{"formula": "α-Al2O3", "case": "C interstitial (C_i), charge +2, atom: O with 1 C at 1.51 Å and 3 Al at 1.96 to 2.05 Å, 1.5 Å from the defect", "xc": "HSE06 ΔSCF on r²SCAN geometries", "remark": "such values missed their lab check; metastable, as the same atoms form a lower defect", "ΔE_B(O 1s) relative to the perfect crystal [eV]": 2.62}
{"formula": "α-quartz SiO2", "sg": "P3221", "case": "Mg on Si's site next to Sn on Si's site, charge -2, atom: O with 1 Sn at 1.87 Å and 1 Mg at 1.93 Å, 1.9 Å from the defect", "xc": "HSE06 ΔSCF on r²SCAN geometries", "remark": "such values missed their lab check", "ΔE_B(O 1s) relative to the perfect crystal [eV]": -4.43}
{"formula": "InGaZnO4 with an amorphous structure", "case": "O atom (neighbours In at 2.11 Å (which has 5 O), In at 2.12 Å (5 O), In at 2.13 Å (5 O); 2.77 Å from the defect) at an O vacancy holding one H (charge +1; as H on metal; the missing O was bonded to 1 In, 1 Ga and 1 Zn; nearest metals Ga at 2.0 Å, Zn at 2.0 Å, In at 2.5 Å, Zn at 3.2 Å and In at 3.4 Å)", "xc": "HSE06 ΔSCF on r²SCAN geometries", "remark": "not checked against measurements; a learned potential made the glass; without the cell's charged background, about 0.2 eV higher per unit of positive charge", "ΔE_B(O 1s) with respect to the pristine-film O average [eV]": 0.07}
{"formula": "monoclinic HfO2", "case": "O self-interstitial (O_i), charge 0, on the O site with 3 Hf at 2.04 to 2.14 Å, atom: O with 1 O at 1.49 Å and 3 Hf at 2.18 to 2.46 Å, part of the defect", "xc": "r²SCAN ΔSCF", "remark": "such values missed their lab check", "O 1s XPS chemical shift vs. the mean of all oxygen sites in the defect-free crystal [eV]": 2.15, "initial-state contribution to the O 1s core-level shift relative to the average over O sites in the perfect crystal [eV]": 2.23, "ΔE_B(O 1s) due to final-state effects (vs. site-averaged O in the pristine host) [eV]": -0.08}
{"formula": "non-crystalline In–Ga–Zn oxide with [In]:[Ga]:[Zn] = 2:1:3", "case": "O atom (neighbours Ga at 1.90 Å (which has 5 O), Zn at 2.09 Å (5 O), In at 2.10 Å (5 O), Zn at 2.12 Å (4 O); 3.79 Å from the defect) at interstitial H (charge -1; as H on metal; nearest metals Zn at 1.6 Å, Zn at 1.9 Å, Zn at 2.8 Å, Zn at 3.0 Å and In at 3.1 Å)", "xc": "HSE06 ΔSCF on r²SCAN geometries", "remark": "not checked against measurements; a learned potential made the glass; the structure isn't a minimum in HSE06; usually not the lowest form at this charge; without the cell's charged background, about 0.2 eV higher per unit of positive charge", "ΔE_B(O 1s) with respect to the pristine-film O average [eV]": -0.04}
{"formula": "SiO2/4H-SiC structure with polar interfaces", "case": "O atom (bonded to 1 C at 1.47 Å and 1 Si at 1.64 Å with an angle of 115°; bonded to the added C; 0.8 Å into the amorphous SiO2 from the interface at the Si face (0001) of 4H-SiC) at interstitial C (charge 0; 1.0 Å into the amorphous SiO2 from the interface at the Si face (0001) of 4H-SiC) in a stack", "xc": "PBEsol ΔSCF on HSE06 geometries", "remark": "atoms' shifts narrowly missed their lab check; one small model of the interface; a bond of the stack has broken", "ΔE_B(O 1s) referenced to the average line position inside the a-SiO2 layer without the defect [eV]": -0.87, "O 1s ΔBE (initial-state part, ref. mean BE inside a-SiO2 without the defect) [eV]": 0.19, "final-state contribution to the O 1s core-level shift relative to the mean line inside defect-free amorphous SiO2 [eV]": -1.06}
{"formula": "Si(001)/SiO2/HfO2 stack", "case": "O atom (bonded to 2 Si at 1.65 to 1.66 Å with an angle of 137°; 2.4 Å from the defect's centre; 0.1 Å into the Si from the Si/SiO2 interface at the channel's upper face) at a Si dangling bond (backed by two Si and one O) with added Br (charge 0; 0.2 Å into the Si from the Si/SiO2 interface at the channel's upper face) in a stack", "xc": "r²SCAN ΔSCF on HSE06 geometries", "remark": "atoms' shifts narrowly missed their lab check; one small model of the interface", "O 1s chemical shift relative to the same atom in the absence of the defect [eV]": 0.17}
{"formula": "SiO2-covered Si(110)", "case": "O atom (bonded to 2 Si at 1.63 to 1.64 Å with an angle of 125°; 2.5 Å from the defect's centre; 1.1 Å into the amorphous SiO2 from the interface) at interstitial H (charge +1; 1.4 Å into the Si from the interface) in a stack", "xc": "PBEsol ΔSCF on HSE06 geometries", "remark": "atoms' shifts narrowly missed their lab check; one small model of the interface", "O 1s chemical shift relative to the same atom in the absence of the defect [eV]": 0.60, "O 1s chemical shift due to initial-state effects, relative to the same atom in the defect-free system [eV]": 0.62, "final-state term of ΔE_B(O 1s) relative to the same atom in the defect-free model [eV]": -0.02}